DFT results

Q: What does r²SCAN give for the Cu3Ge2Si3P6 (1 1 0) surface in I-43m (remark: may be polar)?
A: The surface energy is 1.0 J/m².